Calculated properties

According to harmonic transition-state theory on optB88-vdW//rev-vdW-DF2, the surface reaction CCHCHCHCC(ads) + O(ads) → CCCHCHCC(ads) + OH(ads) on Mo(321) (remark: the same calculation in rev-vdW-DF2 missed its lab check on barriers) has a log10 of the forward rate constant in s⁻¹ (200 °C, per site at unit coverages) of -3.7, a log10 of the forward rate constant in s⁻¹ (300 °C, per site at unit coverages) of -0.8, a log10 of the forward rate constant in s⁻¹ (400 °C, per site at unit coverages) of 1.3 and a log10 of the backward rate constant in s⁻¹ (300 °C, per site at unit coverages) of 3.7.
According to harmonic transition-state theory on optB88-vdW//rev-vdW-DF2, the reaction COH* → OH* + C* on Ru(10-15) (remark: the same calculation in rev-vdW-DF2 missed its lab check on barriers) has a log10 of the forward rate constant in s⁻¹ (200 °C) of 9.0, a log10 of the forward rate constant in s⁻¹ (300 °C) of 9.6, a log10 of the forward rate constant in s⁻¹ (400 °C) of 10.0 and a log10 of the backward rate constant in s⁻¹ (300 °C, per site at unit coverages) of 1.3.